DFT results

| Compound | Space group | System | Method | 50% quantile of the κL-weighted phonon frequency distribution [1/cm] | 90% quantile of the κL-weighted phonon frequency distribution [1/cm] |
|---|---|---|---|---|---|
| holmium(III) arsenate (HoAsO4) | No. 141 | at 600 K | DFT-r2SCAN | 65 | 171 |
| barium metaniobate (BaNb2O6) | No. 12 | at 300 K | DFT-r2SCAN | 59 | 416 |
| BaCuScTe2Se | No. 63 | at 600 K | r2SCAN+rVV10 | 40 | 108 |
| scandium orthoniobate (ScNbO4) | No. 30 | at 300 K | DFT-r2SCAN | 82 | 233 |
| InGaWO6 | No. 163 | at 600 K | DFT-r2SCAN | 56 | 178 |
| BaSr2Sb2 | No. 164 | at 300 K | r2SCAN+rVV10 | 36 | 76 |
| SrYAgTe2Se | Cmcm | at 300 K | r2SCAN+rVV10 | 33 | 98 |
| AuRhSnS3 | Cmcm | at 300 K | DFT-r2SCAN | 36 | 193 |
| Zn2GaPN4 | No. 82 | at 600 K | DFT-r2SCAN | 82 | 137 |
| BiSbTe3 | No. 10 | at 300 K | r2SCAN+rVV10 | 23 | 78 |
| indium orthovanadate (InVO4) | No. 63 | at 300 K | DFT-r2SCAN | 55 | 162 |
| YBi2O4Cl | No. 123 | at 300 K | DFT-r2SCAN | 65 | 297 |